We ran r²SCAN+rVV10 on tetragonal (P42/nmc) Hf0.5Zr0.5O2 with Ga on 12.5% of the cation sites and Nb on 12.5% of the cation sites (stress-free, one quasi-random Hf12Zr12Ga4Nb4O64 cell) (remark: not checked against measurements; the tetragonal cell is distorted, and is tetragonal only on average) and found that its smallest of the three pseudocubic lattice parameters is 5.018 Å, its second-longest pseudocubic lattice parameter is 5.030 Å and its longest pseudocubic lattice parameter is 5.266 Å.
We ran DD-RSH-CAM on Fe on Si's site in Si2ON2 (space group Cmc21) (remark: this method missed its lab check on levels) and found that its zero-phonon line energy E_ZPL for capture of a hole by the defect with charge -2 is 6.05 eV, its structural relaxation energy after a defect of charge -2 captures a hole is 0.92 eV, its average phonon energy ⟨ħω⟩ for hole trapping at a defect of charge -2 is 109 meV, its lower bound on the Huang–Rhys factor S for hole capture in charge state -2 is 8.4, its classical barrier for nonradiative hole capture in charge state -2 is 7.19 eV and its luminescence peak if a centre of charge -2 captures a hole radiatively is 5.14 eV.
We ran r2SCAN meta-GGA on O-site Se (SeO) in monoclinic HfO₂ (minimum-energy configuration at every charge state) (remark: not checked against measurements) and found that its (+2/0) level relative to the valence band maximum is 1.48 eV, its pressure coefficient of ε(+2/0) − EV is -10 meV/GPa and its pressure coefficient of EC − ε(+2/0) is 15 meV/GPa.
We ran HSE06 on r²SCAN geometries on an O vacancy (charge +1; the missing O was bonded to 2 In, 1 Ga and 1 Zn; nearest metals Ga at 1.8 Å, Zn at 1.9 Å, In at 2.7 Å, In at 2.7 Å and Zn at 3.3 Å) in amorphous In-Ga-Zn-O (In:Ga:Zn = 2:1:2) (remark: not checked against measurements; a learned potential made the glass; this form is never the stable one in HSE06) and found that its In, Ga and H hyperfine-induced ESR width (SD of the full spectrum about its centre) is 39.8 mT, its rms width of the whole ESR spectrum from In, Ga and H hyperfine coupling with the dominant nucleus omitted is 9.7 mT and its spin PR (fraction of the ~160-atom supercell) is 0.048.
We ran GGA-PBEsol on perovskite SrTiO3 with 1 Y for Ti and 1 F for O in 4 formula units (lowest arrangement found, stress-free, space group P1, pseudocubic axes a ≤ b ≤ c) (remark: not checked against measurements) and found that its lattice parameter a is 3.938 Å, its lattice constant b is 4.005 Å, its lattice parameter c is 4.041 Å, its cell volume per formula unit is 63.72 Å³, its average bond angle at anions shared by neighboring octahedra is 161.0 ° and its greatest deviation of any interaxial angle from 90° is 0.4 °.
We ran scalar-relativistic CCSD(T) on an isolated pair of neutral P and V atoms (lowest electronic state found, spin-unrestricted) (remark: unlike r2SCAN's) and found that its difference between the numbers of majority- and minority-spin electrons at 0.8 Å is 0.00 and its difference between the numbers of majority- and minority-spin electrons at 1.4 Å is 2.
When an F atom (in a molecule with no bond to the surface; bonded to H; donating an H bond to O) of intact adsorbed HF on bare amorphous InGaZnO4 (coverage 0.86 per nm²) is calculated with r²SCAN ΔSCF on r²SCAN+rVV10 geometries (remark: its lab check passed, but had no case like this; one small patch, and a learned potential made the glass; at best metastable, as a reacted form is lower), the binding energy Eb of the fluorine 1s level with respect to the vacuum level of the surface without adsorbates (calibrated to one measured line) is 690.79 eV.
When the ZnO (0001) facet (wurtzite, fluorinated, bridging F density 5.6 nm⁻²) after an areal HF uptake of 3.7 nm⁻² (in-plane supercell area: 1.08 nm2) is calculated with r²SCAN+rVV10 (remark: a rebuilt layer, which a real surface needn't reach; from a provisional projection; the polar slab has an unscreened field), the average ICOHP per intact O–Zn backbond prior to modification, for raised surface O coordinated to 1 added H is -2.02 eV and the average ICOHP(O–Zn) after modification over the back bonds that remain intact for a lifted surface O bound to 1 added H is -1.71 eV.
We ran r²SCAN+rVV10 on the reaction O-SiMe3* + Si2Cl6 → O-Si(SiCl3)Cl2* + SiMe3Cl (inhibitor's displacement; following O-H* + SiMe3(NMe2) → O-SiMe3* + HNMe2; the grafted Si is bonded to one O of the surface; SiCl3 = trichlorosilyl) on hydroxylated (101) surface of α-cristobalite SiO₂, 4.9 OH nm⁻², all single silanols (1.63 nm² simulation cell) (remark: not checked against measurements) and found that its activation energy from the adsorbed state is 2.89 eV, its transition-state energy relative to the separated reactants is 2.25 eV, its backward barrier from the adsorbed products is 3.07 eV and its ΔE‡_overall, largest rise from any state to a subsequent one, desorption step included is 2.89 eV.
We ran RPBE at r²SCAN's lattice on the Ga–C complex (GaAl–CO) in α-Al₂O₃ (space group R3̄c) (charge -2, C1 symmetry, local vibrational mode: the highest of 2) (remark: its lab check passed, but had no case like this; the structure may be metastable in r2SCAN) and found that its mode frequency (harmonic) is 1001 cm⁻¹.
We ran a collision-limit estimate on CCSD(T)//PBE0-D3(BJ) on the gas-phase reaction SbMe2(NCO) → SbMe2 + NCO (remark: not checked against measurements) and found that its log10(k∞,max/s⁻¹) at 200 °C is -19.4, its log10(k∞,max/s⁻¹) at 300 °C is -12.8 and its log10(k∞,max/s⁻¹) at 400 °C is -8.2.
We ran GGA-PBEsol on polar orthorhombic (Pca21) ZrO2 with Ga on 12.5% of the cation sites and F on 6.25% of the anion sites (stress-free, one quasi-random Zr28Ga4O60F4 cell) (remark: not checked against measurements) and found that its ε∞ (mean) is 5.23.
We ran PBE0-D3(BJ)//ωB97X-D3(BJ) on the gas-phase dissociation RhCp(CO)2 → RhCp(CO) + CO (remark: not checked against measurements; a ground state's spin is unsure) and found that its dissociation energy at 0 K is 2.44 eV.
We ran rev-vdW-DF2 on C₆H₆/Mo₃Si(110) adlayer system with Si termination (periodic surface cell of 2.03 square nanometres) (remark: not checked against measurements) and found that its average binding energy per adsorbate at 3.4 per nm², with negative meaning bound is -0.54 eV.
When the aqueous conversion of [Hf(C4H3O6)(OH)(H2O)4] (square antiprismatic, singlet, ligand bound by 1 alcohol O and 2 carboxyl O, protonated at alcohol O) to [Hf(C4H3O6)(OH)(H2O)3] (capped octahedral, singlet, ligand bound by 1 alcohol O and 2 carboxyl O, protonated at alcohol O) (balanced by liquid water; ligand, in any protonation state: L-tartrate) is calculated with ωB97M-V/SMD//B3LYP-D4 with 12 explicit outer waters and a learned potential's vibrations (remark: not checked against measurements; unsure by about 10 kJ/mol), the standard Gibbs free energy change at 25 °C is 2.0 kJ mol⁻¹.
When the gas-phase dissociative electron attachment e⁻ + GeMe2(OMe)2 → GeMe2(OMe)⁻ + OCH3 is calculated with ωB97M-V//ωB97X-D3(BJ) (remark: not checked against measurements), the Eth (thermochemical, 0 K) is 2.44 eV.